RP-structured Ca4Zr3O10 ((001) film at +2% biaxial strain, space group Pc, the ideal Ruddlesden-Popper cell's axes a ≤ b, single domain at 0 K and fixed strain) was studied in DFT (PBEsol) (remark: not checked against measurements; the Ruddlesden-Popper cell can't hold tilts that may lower it; the cell is polar, so this may be a frozen ferroelectric's response; r2SCAN+rVV10 missed a lab check of how strain shifts anatase's soft mode), where its P_ind normal to the film (E = 1 MV/cm, softer sense) equals 1.98 μC/cm² and its energy stored per unit volume at a through-thickness field of 1 MV/cm of the softer polarity equals 0.99 J/cm³.